Computed values

[WC] monoclinic sodium copper oxide (NaCuO2) in C2/m, (010) surface plane, 5.5 Å film (remark: doubtful: it includes the strain energy of another functional's geometry): E_surf = 2.27 J m⁻²
[DFT (PBEsol)] SnCSi6 in R3m, (11-20) surface, 7.5 Å film: E_surf = 0.89 J m⁻²
[DFT (PBEsol)] Pt2GeSi in P21/c, (001) surface, 3.7 Å film: E_surf = 1.14 J m⁻²
[r2SCAN meta-GGA] monoclinic intermetallic CoCu2(110) in C2/m, 4.7 Å film (remark: doubtful: it includes the strain energy of another functional's geometry): E_surf = 2.06 J m⁻²
[SevenNet-0 (machine-learned potential)] TiO2(B) in C2/m, (001) surface plane, 19.0 Å film: E_surf = 0.36 J m⁻²; vs expt.: TiO2 (rutile, P42/mnm): mean surface energy = 2.2 J/m² (anhydrous surface)
[SevenNet-l3i5 (machine-learned potential)] orthorhombic Nb6AsP5(010) in Imm2, 10.0 Å film: E_surf = 2.43 J m⁻²
[r2SCAN+rVV10] monoclinic indium gallium sulfide (InGaS3) in C2/m, (110) surface plane, 11.0 Å film (remark: doubtful: it includes the strain energy of another functional's geometry): E_surf = 0.83 J m⁻²
[PET-OMat-S (machine-learned potential)] trigonal rubidium palladium carbide (Rb2PdC2) in P-3m1, (11-20) surface plane, 10.9 Å film: E_surf = 0.26 J m⁻²
[SevenNet-l3i5 (machine-learned potential)] orthorhombic titanium silicide (TiSi) in Cmmm, (100) surface plane, 5.5 Å film: E_surf = 1.38 J m⁻²
[DFT (PBEsol)] tetragonal CeRuPO(100) in P4/nmm, 7.9 Å film: E_surf = 1.76 J m⁻²
[PET-MAD-S 1.6 (machine-learned potential)] pyrite-type PdAs2(001), 12.2 Å film: E_surf = 0.91 J m⁻²
[rigid-ion Morse (force field)] monoclinic scandium aluminum oxide (ScAlO3) in C2/m, (001) surface plane, 17.3 Å film: E_surf = 2.27 J m⁻²